Calculations on the (11-1) face of Cu2Ta4O11 (C2/c) with r2SCAN yield a surface energy of 1.15 J/m². Calculations on the (001) face of Cu17Ag23 (P1) with RPBE yield a surface energy of 0.72 J/m². With r2SCAN+rVV10, we obtain for the (13-1) face of CuGe2As3 (Cc) a surface energy of 0.85 J/m². Calculations on the (301) face of α-lanthanum sulfide with r2SCAN yield a surface energy of 0.70 J/m².